Computed values

[B3LYP] half-Heusler ZrNiSn (F-43m, #216): calculated energy band gap = 1.1 eV; vs measured: band gap = 0.66 eV (half-Heusler, single crystal, ARPES)
[r2SCANh] CdMoTeO6 (P-421m, #113), on the r2SCAN+rVV10 structure: calculated energy band gap = 4.2 eV; vs measured: band gap = 3.59 eV (tetragonal)